DFT results

Formula; Space group; Theory; Magnetic moment per atom [μB per atom]
Ca2MnTaO6; P21/m; DFT (r2SCAN); 0.00